Computed values

ωB97M-V/SMD//B3LYP-D4 with 12 explicit outer waters plus a DLPNO-CCSD(T) correction found without them run on aqueous ligand substitution [ReO₃(OH)(H₂O)] + C₆H₆O₂ → [ReO₃(C₆H₅O₂)(H₂O)] + H₂O, ligand, in any protonation state: catecholate (remark: not checked against measurements, and ωB97M-V/SMD's mean absolute error on binding constants is 2.5 log units; a species may have a lower form; a species often fell apart among outer waters) finished: log10(Keq) at T = 25 °C = 3.2
r2SCAN-D4/SMD//B3LYP-D4 with 12 explicit outer waters run on the aqueous equilibrium [WO3(C6H4O2)(H2O)]²⁻ + C6H6O2 ⇌ [WO2(C6H4O2)2]²⁻ + 2 H2O, ligand, in any protonation state: catecholate (remark: not checked against measurements, and ωB97M-V/SMD's mean absolute error on binding constants is 2.5 log units) finished: log10(Keq) at T = 25 °C = 4.6
ωB97M-V/SMD//B3LYP-D4 with 12 explicit outer waters run on ligand exchange [Ru(OH)₄(H₂O)₂] + C₄H₆O₆ → [Ru(C₄H₃O₆)(OH)(H₂O)₂] + 3 H₂O in water, ligand, in any protonation state: L-tartrate (remark: not checked against measurements, and ωB97M-V/SMD's mean absolute error on binding constants is 2.5 log units) finished: log10(Keq) at T = 25 °C = 6.7, standard free energy of reaction (ΔG°_r, 25 °C) = -38.0 kJ/mol
PBE0-D3(BJ)/SMD//B3LYP-D4 with 12 explicit outer waters run on aqueous ligand substitution [Pt(OH)₄(H₂O)₂] + NH₃ → [Pt(NH₃)(OH)₄(H₂O)] + H₂O (remark: not checked against measurements, and ωB97M-V/SMD's mean absolute error on binding constants is 2.5 log units) finished: log10(Keq) at T = 25 °C = 13.1
r2SCAN-D4/SMD//B3LYP-D4 with 12 explicit outer waters run on the aqueous equilibrium [MoOF(OH)3(H2O)]⁻ + HF ⇌ [MoOF2(OH)2]⁻ + 2 H2O (remark: not checked against measurements, and ωB97M-V/SMD's mean absolute error on binding constants is 2.5 log units) finished: log10(Keq) at T = 25 °C = 2.3
r2SCAN-D4/SMD//B3LYP-D4 with 12 explicit outer waters run on [Te(C₃H₂O₄)(OH)₅]⁻ + C₃H₄O₄ = [TeO(C₃H₃O₄)₂(OH)₃]⁻ + H₂O (aqueous), ligand, in any protonation state: malonate (remark: not checked against measurements, and ωB97M-V/SMD's mean absolute error on binding constants is 2.5 log units) finished: log10(Keq) at T = 25 °C = -3.9
ωB97M-V/SMD//B3LYP-D4 with no outer waters run on aqueous conversion of [VO₂(C₂H₄O₂)(H₂O)₃]⁺ and C₂H₄O₂ into [VO₂(C₂H₄O₂)₂(H₂O)₂]⁺ and H₂O, ligand, in any protonation state: acetate (remark: not checked against measurements, and ωB97M-V/SMD's mean absolute error on binding constants is 9.3 log units) finished: log10(Keq) at T = 25 °C = -2.5, standard free energy of reaction (ΔG°_r, 25 °C) = 14.4 kJ/mol
LC-ωPBE-D3(BJ)/SMD//B3LYP-D4 with no outer waters run on [TeO(C₂H₃O₂)(OH)₄]⁻ + C₂H₄O₂ = [TeO(C₂H₃O₂)₂(OH)₃]⁻ + H₂O (aqueous), ligand, in any protonation state: acetate (remark: not checked against measurements, and ωB97M-V/SMD's mean absolute error on binding constants is 9.3 log units) finished: log10(Keq) at T = 25 °C = -3.6
ωB97M-V/SMD//B3LYP-D4 with no outer waters run on [MoO₃(C₆H₄O₂)]²⁻ + C₆H₆O₂ ⇌ [MoO₂(C₆H₄O₂)₂]²⁻ + H₂O in water, ligand, in any protonation state: catecholate (remark: not checked against measurements, and ωB97M-V/SMD's mean absolute error on binding constants is 9.3 log units) finished: log10(Keq) at T = 25 °C = 3.2, standard free energy of reaction (ΔG°_r, 25 °C) = -18.5 kJ/mol
ωB97M-V/C-PCM//B3LYP-D4 with no outer waters run on aqueous ligand substitution [Ti(OH)₄(H₂O)₂] + NH₃ → [Ti(NH₃)(OH)₄(H₂O)] + H₂O (remark: not checked against measurements, and ωB97M-V/SMD's mean absolute error on binding constants is 9.3 log units) finished: log10(Keq) at T = 25 °C = 2.0
ωB97M-V/SMD//B3LYP-D4 with no outer waters run on ligand exchange [Pt(OH)₄(H₂O)₂] + C₂H₇NO → [Pt(C₂H₆NO)(OH)₃(H₂O)] + 2 H₂O in water, ligand, in any protonation state: ethanolamine (remark: not checked against measurements, and ωB97M-V/SMD's mean absolute error on binding constants is 9.3 log units) finished: log10(Keq) at T = 25 °C = 16.2, standard free energy of reaction (ΔG°_r, 25 °C) = -92.7 kJ/mol
PBE0-D3(BJ)/SMD//B3LYP-D4 with no outer waters run on Ge(OH)₄ + C₇H₆O₃ = Ge(C₇H₅O₃)(OH)₃(H₂O) (aqueous), ligand, in any protonation state: salicylate (remark: not checked against measurements, and ωB97M-V/SMD's mean absolute error on binding constants is 9.3 log units) finished: log10(Keq) at T = 25 °C = -5.8